Computed values

## Tb3SiBr3 in I4132, #214
r2SCAN+rVV10 results
nearest neighbours (Tb–Si): 2.75 Å
nearest neighbours (Tb–Br): 2.97 Å

## RuFr3H7 in Fmm2, #42
r2SCAN shifted to the HSE06 gap results
onset of direct absorption at 1 per μm: 3.82 eV
theoretical onset above band gap: 0.42 eV
onset of direct absorption at 10 per μm: 5.00 eV
direct absorption at 589 nm: 0.00 per μm
efficiency of an ideal solar cell 0.5 μm thick by direct absorption: 0.4 %

## VNpNaCl6 in P-31c, #163, recoil-free γ-ray resonance absorption by neptunium-237
r²SCAN results
isomer shift against NpAl2 (Np): 30 mm/s

## Y6MgS8 in Fm-3m
r²SCAN results
mean Bader charge (Y): 1.84 e
mean Bader charge (Mg): 1.71 e
mean Bader charge (S): -1.59 e

## CePbBr6 in R-3, #148
r2SCAN+rVV10 results
energy above hull: 27 meV/atom
cohesive energy: 3.51 eV/atom
density: 4.98 g/cm³
formation energy with spin-orbit coupling: -1.432 eV/atom

## ytterbium nickel borocarbide in I4/mmm, #139
r²SCAN results
permittivity at 633 nm (ε1): -2.2
permittivity at 633 nm (ε2): 20

## InLiTeS4 in Imma, #74
r²SCAN results
nearest neighbours (Li–S): 2.44 Å
nearest neighbours (In–S): 2.61 Å
nearest neighbours (Te–S): 2.68 Å

## mercury(II) hydroxide fluoride in P212121, #19
r²SCAN results
electrons per atom (filled shells, Hg 5d): 9.8
band centre from the valence band top (filled shells, Hg 5d): -4.61 eV
electrons per atom (filled shells, O 2p): 5.1
band centre from the valence band top (filled shells, O 2p): -3.59 eV
electrons per atom (filled shells, H 1s): 0.3
band centre from the valence band top (filled shells, H 1s): -6.28 eV

## KSbO2 in C2/c, #15
r²SCAN results
electrons per atom (filled shells, K 3p): 6.0
band centre from the valence band top (filled shells, K 3p): -12.87 eV
electrons per atom (filled shells, Sb 5s): 1.4
band centre from the valence band top (filled shells, Sb 5s): -6.66 eV
electrons per atom (filled shells, Sb 5p): 1.7
band centre from the valence band top (filled shells, Sb 5p): -3.38 eV

## ZnSr3As3 in Cmce, #64
r2SCAN+rVV10 results
electrons per atom (filled shells, Zn 3d): 10
band centre from the Fermi level (filled shells, Zn 3d): -6.86 eV
electrons per atom (filled shells, As 4s): 1.8
band centre from the Fermi level (filled shells, As 4s): -9.64 eV
electrons per atom (filled shells, As 4p): 4.7
band centre from the Fermi level (filled shells, As 4p): -1.21 eV

## NaIr4S8 in Cm
r²SCAN results
field gradient Vzz (Na): -1.39 ×10²¹ V/m²
field gradient's asymmetry (Na): 0.22
quadrupole coupling size (Na): 3.50 MHz
highest NQR line (Na): 1.77 MHz

## GaRb2CsAs2 in Ibam, #72
r2SCAN+rVV10 results
field gradient Vzz (Cs): -17.7 ×10²¹ V/m²
field gradient's asymmetry (Cs): 0.32
quadrupole coupling size (Cs): 1.47 MHz
highest NQR line (Cs): 0.311 MHz
field gradient Vzz (Rb): -7.44 ×10²¹ V/m²
field gradient's asymmetry (Rb): 0.54

## GaMnSc in P63/mmc, #194
r²SCAN results
nearest neighbours (Mn–Ga): 2.58 Å
nearest neighbours (Sc–Mn): 3.00 Å

## Rh4TbB4 in P42/nmc, #137
r²SCAN results
remark: metallic, and in good metals electrons carry most of the heat
bulk over shear modulus: 2.37
longitudinal sound speed: 6.26 km/s
transverse sound speed: 3.25 km/s
mean sound speed: 3.64 km/s
Debye temperature: 478 K
minimum lattice thermal conductivity: 1.4 W/(m K)

## nickel pyrovanadate in C2/m, #12
r2SCAN+U results
mean Bader charge (Ni): 1.42 e
mean Bader charge (V): 2.34 e
mean Bader charge (O): -1.07 e

## CaCoSi4O10 in Ccce
HSE results
theoretical band gap: 4.63 eV

## Sr2MnGaO5 in Ima2
r2SCAN+U results
gap slope with pressure: 20.5 meV/GPa
theoretical gap slope with log volume: -2.59 eV
theoretical least direct gap slope with log volume: -6.30 eV
log moment slope with log volume: 0.25
hydrostatic bulk modulus: 126 GPa

## Mg4CsSb3 in P4/mmm, #123
r2SCAN+rVV10 shifted to the HSE06 gap results
theoretical onset above band gap: 1.05 eV
onset of direct absorption at 10 per μm: 2.96 eV
direct absorption at 589 nm: 0.52 per μm
efficiency of an ideal solar cell 0.5 μm thick by direct absorption: 13.7 %

## Eu3CmV4O16 in C222, #21
r²SCAN results
site moments (Cm): 6.41 μB

## SnFe4As12 in Im-3, #204
r²SCAN results
sizes of spin moments (with spin-orbit coupling, Fe): 1.21 μB

## CoK3H6 in Pnma, #62
r2SCAN + spin-orbit coupling results
valence spin splitting: 0.00 meV
valence spin splitting coefficient α: 0.00 eV Å
conduction spin splitting: 0.00 meV
conduction spin splitting coefficient α: 0.00 eV Å

## C3H3O2N4I in P-1
r2SCAN+rVV10 results
shear modulus: 6.6 GPa
Young's modulus: 17.2 GPa
Poisson ratio: 0.31
density: 2.60 g/cm³
hydrostatic bulk modulus: 12.9 GPa
universal anisotropy index: 10

## In12Ag7Sr2 in P-6, #174
r²SCAN results
formation energy: -0.20 eV/atom

## C17H13FN2OS in P-1, #2
r2SCAN+rVV10 results
electrons per atom (filled shells, C 2p): 2.7
band centre from the valence band top (filled shells, C 2p): -5.18 eV
electrons per atom (filled shells, H 1s): 0.7
band centre from the valence band top (filled shells, H 1s): -6.07 eV
electrons per atom (filled shells, O 2p): 4.6
band centre from the valence band top (filled shells, O 2p): -3.70 eV

## MnNa2Cl4 in Cmmm, #65
r2SCAN+U+rVV10 results
magnetic moment: 0.00 μB/atom

## ReBaO4 in I41/a, #88
r²SCAN results
electron mass (in the ab plane): 3.1 m_e
electron mass (along c): 19 m_e

## rhombohedral Co17Gd2
r²SCAN results
theoretical band gap: 0.00 eV

## C13H16O3 in P21, #4
r2SCAN+rVV10 results
theoretical least direct gap: 3.66 eV

## Ga2PbO4 in Ama2, #40
r2SCAN shifted to the HSE06 gap results
refractive index at long wavelengths: 1.93
electronic permittivity: 3.72
refractive index at 589 nm: 1.98
birefringence at long wavelengths: 0.034
birefringence at 589 nm: 0.035
Abbe number: 27

## TaNb2Au in Cmmm
r²SCAN results
unscreened plasma energy of free electrons: 5.42 eV
least unscreened plasma energy over polarisations: 4.57 eV
lowest plasmon: 15.60 eV
plasmonic quality −ε1/ε2 at 633 nm: 0.43
sunlight absorbed by an opaque piece: 34 %
daylight through a 10 nm film: 21 %

## ZnLa4 in I4/mmm, #139
r²SCAN results
unscreened plasma energy of free electrons: 3.64 eV
least unscreened plasma energy over polarisations: 2.35 eV
lowest plasmon: 9.49 eV
plasmonic quality −ε1/ε2 at 633 nm: 0.29
sunlight absorbed by an opaque piece: 36 %
daylight through a 10 nm film: 20 %

## Ru2K4OF10 in I4/mmm, #139
r²SCAN results
distance to the next valence band: 0.02 eV